First-principles data

* Sc4Rh7Ge6 (Im-3m), Mg substituting for Sc, 1 in 8: r²SCAN-L average DOS within approximately ±0.4 eV of the Fermi level 0.417 states/eV per atom